{"compound": "K2NaSe2Br", "space_group": "P63/mmc", "method": "r2SCAN+rVV10", "calculated energy gap [eV]": 1.49}
{"compound": "Ba3AsI3", "space_group": "I4132", "method": "r2SCAN+rVV10", "theoretical density [g cm⁻³]": 4.52, "ΔE vs. competing phases [meV per atom]": 24, "cohesive energy of the solid [eV atom⁻¹]": 3.89}
{"compound": "potassium chromium fluoride (K2Cr3F9)", "space_group": "Cm", "method": "r2SCAN+U", "maximum local magnetic moment [μB]": 3.06, "saturation magnetic polarisation J_s [T]": 0.64}
{"compound": "CsCu(BF4)F2", "space_group": "Cmcm", "method": "DFT (r2SCAN)", "formation energy per atom [eV atom⁻¹]": -2.74}
{"compound": "titanium tantalum telluride (TiTa8Te)", "space_group": "P4/nmm", "method": "the learned potential PET-MAD, at its own relaxed structure and not DFT's", "V_0 (MLIP-relaxed structure) [Å³/atom]": 19.19, "MLIP formation energy (MLIP-relaxed structures) [eV atom⁻¹]": -0.137, "formation energy with respect to competing phases, with relaxations and energies from the same ML interatomic potential [meV per atom]": 28}
{"compound": "mercury palladium telluride (HgPd4Te3)", "space_group": "Imm2", "method": "DFT (r2SCAN)", "net spin moment [μB per atom]": 0.00}
{"compound": "K3SeS2", "space_group": "P-62m", "method": "r2SCAN+rVV10", "remark": "without LO-TO splitting", "maximum zone-center phonon frequency (no LO-TO splitting) [1/cm]": 454}
{"compound": "intermetallic V2Rh4ZnGa", "space_group": "P4/mmm", "method": "DFT (PBE)", "formation energy per atom [eV atom⁻¹]": -0.45}
{"compound": "Ho2NiPt7", "space_group": "Pm", "method": "DFT (r2SCAN)", "remark": "4f moments left out", "net spin moment [μB per atom]": 0.00}
{"compound": "potassium magnesium phosphide (KMgP)", "space_group": "P63/mmc", "system": "ISPIN = 1", "method": "DFT (r2SCAN)", "theoretical density [g cm⁻³]": 1.90, "cohesive energy of the solid [eV atom⁻¹]": 2.65}
{"compound": "EuPt2Si2", "space_group": "P4/nmm", "method": "DFT (r2SCAN)", "formation energy per atom [eV atom⁻¹]": -1.07}
{"compound": "potassium iron chloride (K2FeCl6)", "space_group": "Fm-3m", "method": "DFT (PBE)", "net spin moment [μB per atom]": 0.44}